DFT results

scalar-relativistic ωB97M-V predicts that a two-atom system of uncharged H and Sb in free space (lowest electronic state found, head-on collision, by centre-of-mass energy) (remark: not checked against measurements) has a distance of closest approach at 1 eV of 1.220 angstrom, a distance of closest approach at 3 eV of 1.143 angstrom, a distance of closest approach at 10 eV of 0.984 angstrom, a distance of closest approach at 30 eV of 0.777 angstrom, a distance of closest approach at 100 eV of 0.534 angstrom and a distance of closest approach at 300 eV of 0.3573 angstrom. scalar-relativistic PBE0 predicts that a two-atom system of uncharged Fe and La in free space (lowest electronic state found, head-on collision, by centre-of-mass energy) (remark: not checked against measurements) has a distance of closest approach at 1000 eV of 0.623 angstrom and a distance of closest approach at 3000 eV of 0.4485 angstrom. scalar-relativistic CCSD(T) predicts that a two-atom system of uncharged Cu and Tc in free space (lowest electronic state found, head-on collision, by centre-of-mass energy) (remark: not checked against measurements) has a distance of closest approach at 1 eV of 1.873 angstrom, a distance of closest approach at 3 eV of 1.749 angstrom, a distance of closest approach at 1000 eV of 0.606 angstrom and a distance of closest approach at 3000 eV of 0.4311 angstrom. scalar-relativistic r2SCAN gives a two-atom system of uncharged K and Ta in free space (lowest electronic state found, head-on collision, by centre-of-mass energy) (remark: not checked against measurements) a distance of closest approach at 300 eV of 0.838 angstrom, a distance of closest approach at 1000 eV of 0.602 angstrom and a distance of closest approach at 3000 eV of 0.4279 angstrom. scalar-relativistic ωB97M-V gives a two-atom system of uncharged Ar and Sc in free space (lowest electronic state found, head-on collision, by centre-of-mass energy) (remark: not checked against measurements) a distance of closest approach at 1000 eV of 0.4713 angstrom and a distance of closest approach at 3000 eV of 0.3069 angstrom. scalar-relativistic MP2 predicts that an isolated pair of neutral In and Tl atoms (lowest electronic state found, head-on collision, by centre-of-mass energy) (remark: not checked against measurements; lacks spin-orbit coupling, which matters here) has a distance of closest approach at 1 eV of 2.173 angstrom, a distance of closest approach at 3 eV of 2.032 angstrom, a distance of closest approach at 10 eV of 1.803 angstrom, a distance of closest approach at 30 eV of 1.560 angstrom and a distance of closest approach at 100 eV of 1.285 angstrom. scalar-relativistic LDA gives an isolated pair of neutral Ca and Xe atoms (lowest electronic state found, head-on collision, by centre-of-mass energy) (remark: not checked against measurements) a distance of closest approach at 1000 eV of 0.608 angstrom and a distance of closest approach at 3000 eV of 0.4182 angstrom. scalar-relativistic LDA predicts that a two-atom system of uncharged Al and Nb in free space (lowest electronic state found, head-on collision, by centre-of-mass energy) (remark: not checked against measurements) has a distance of closest approach at 1 eV of 1.829 angstrom, a distance of closest approach at 3 eV of 1.714 angstrom, a distance of closest approach at 10 eV of 1.512 angstrom, a distance of closest approach at 30 eV of 1.275 angstrom, a distance of closest approach at 100 eV of 1.004 angstrom and a distance of closest approach at 300 eV of 0.737 angstrom. scalar-relativistic Hartree-Fock gives a two-atom system of uncharged Rb and Ru in free space (lowest electronic state found, head-on collision, by centre-of-mass energy) (remark: not checked against measurements) a distance of closest approach at 1 eV of 2.588 angstrom, a distance of closest approach at 3 eV of 2.164 angstrom, a distance of closest approach at 10 eV of 1.746 angstrom, a distance of closest approach at 30 eV of 1.448 angstrom, a distance of closest approach at 100 eV of 1.153 angstrom and a distance of closest approach at 300 eV of 0.910 angstrom. scalar-relativistic Hartree-Fock predicts that a two-atom system of uncharged Ga and Ta in free space (lowest electronic state found, head-on collision, by centre-of-mass energy) (remark: not checked against measurements) has a distance of closest approach at 300 eV of 0.881 angstrom, a distance of closest approach at 1000 eV of 0.658 angstrom and a distance of closest approach at 3000 eV of 0.4829 angstrom. scalar-relativistic PBE0 predicts that an isolated pair of neutral Be and Ti atoms (lowest electronic state found, head-on collision, by centre-of-mass energy) (remark: not checked against measurements) has a distance of closest approach at 1000 eV of 0.2834 angstrom and a distance of closest approach at 3000 eV of 0.1627 angstrom. scalar-relativistic MP2 predicts that a two-atom system of uncharged Ge and Y in free space (lowest electronic state found, head-on collision, by centre-of-mass energy) (remark: not checked against measurements) has a distance of closest approach at 3000 eV of 0.4328 angstrom. scalar-relativistic ωB97M-V predicts that a two-atom system of uncharged Zn and Xe in free space (lowest electronic state found, head-on collision, by centre-of-mass energy) (remark: not checked against measurements) has a distance of closest approach at 1 eV of 2.588 angstrom, a distance of closest approach at 3 eV of 2.177 angstrom, a distance of closest approach at 10 eV of 1.770 angstrom, a distance of closest approach at 30 eV of 1.448 angstrom, a distance of closest approach at 100 eV of 1.133 angstrom and a distance of closest approach at 300 eV of 0.890 angstrom. scalar-relativistic LDA predicts that a two-atom system of uncharged N and Br in free space (lowest electronic state found, head-on collision, by centre-of-mass energy) (remark: not checked against measurements) has a distance of closest approach at 1 eV of 1.344 angstrom, a distance of closest approach at 3 eV of 1.294 angstrom, a distance of closest approach at 10 eV of 1.183 angstrom, a distance of closest approach at 30 eV of 1.029 angstrom, a distance of closest approach at 100 eV of 0.819 angstrom and a distance of closest approach at 300 eV of 0.601 angstrom. scalar-relativistic CCSD(T) predicts that a two-atom system of uncharged O and In in free space (lowest electronic state found, head-on collision, by centre-of-mass energy) (remark: not checked against measurements) has a distance of closest approach at 1000 eV of 0.4638 angstrom and a distance of closest approach at 3000 eV of 0.2995 angstrom. scalar-relativistic PBE0 gives a two-atom system of uncharged Ar and Ca in free space (lowest electronic state found, head-on collision, by centre-of-mass energy) (remark: not checked against measurements) a distance of closest approach at 1000 eV of 0.4671 angstrom and a distance of closest approach at 3000 eV of 0.303 angstrom. scalar-relativistic CCSD(T) gives a two-atom system of uncharged Mg and Se in free space (lowest electronic state found, head-on collision, by centre-of-mass energy) (remark: not checked against measurements) a distance of closest approach at 1000 eV of 0.4678 angstrom and a distance of closest approach at 3000 eV of 0.3088 angstrom. scalar-relativistic CCSD(T) gives a two-atom system of uncharged Li and Cu in free space (lowest electronic state found, head-on collision, by centre-of-mass energy) (remark: not checked against measurements) a distance of closest approach at 1000 eV of 0.2632 angstrom and a distance of closest approach at 3000 eV of 0.1554 angstrom. scalar-relativistic r2SCAN gives a two-atom system of uncharged I and Hf in free space (lowest electronic state found, head-on collision, by centre-of-mass energy) (remark: not checked against measurements) a distance of closest approach at 300 eV of 0.997 angstrom, a distance of closest approach at 1000 eV of 0.743 angstrom and a distance of closest approach at 3000 eV of 0.548 angstrom. scalar-relativistic Hartree-Fock gives a two-atom system of uncharged F and In in free space (lowest electronic state found, head-on collision, by centre-of-mass energy) (remark: not checked against measurements) a distance of closest approach at 1 eV of 1.521 angstrom, a distance of closest approach at 3 eV of 1.469 angstrom, a distance of closest approach at 10 eV of 1.347 angstrom, a distance of closest approach at 30 eV of 1.177 angstrom, a distance of closest approach at 100 eV of 0.930 angstrom and a distance of closest approach at 300 eV of 0.695 angstrom. scalar-relativistic ωB97M-V predicts that a two-atom system of uncharged Cl and Xe in free space (lowest electronic state found, head-on collision, by centre-of-mass energy) (remark: not checked against measurements) has a distance of closest approach at 1 eV of 2.319 angstrom, a distance of closest approach at 3 eV of 2.082 angstrom, a distance of closest approach at 10 eV of 1.774 angstrom, a distance of closest approach at 30 eV of 1.473 angstrom, a distance of closest approach at 100 eV of 1.156 angstrom and a distance of closest approach at 300 eV of 0.858 angstrom. scalar-relativistic PBE0 gives a two-atom system of uncharged Se and Ag in free space (lowest electronic state found, head-on collision, by centre-of-mass energy) (remark: not checked against measurements) a distance of closest approach at 1000 eV of 0.646 angstrom and a distance of closest approach at 3000 eV of 0.4633 angstrom. scalar-relativistic r2SCAN predicts that an isolated pair of neutral Mg and Ar atoms (lowest electronic state found, head-on collision, by centre-of-mass energy) (remark: not checked against measurements) has a distance of closest approach at 1 eV of 2.301 angstrom, a distance of closest approach at 3 eV of 1.885 angstrom, a distance of closest approach at 10 eV of 1.529 angstrom, a distance of closest approach at 30 eV of 1.234 angstrom, a distance of closest approach at 100 eV of 0.884 angstrom and a distance of closest approach at 300 eV of 0.620 angstrom. scalar-relativistic CCSD(T) gives a two-atom system of uncharged O and Se in free space (lowest electronic state found, head-on collision, by centre-of-mass energy) (remark: not checked against measurements) a distance of closest approach at 1000 eV of 0.4092 angstrom and a distance of closest approach at 3000 eV of 0.2637 angstrom.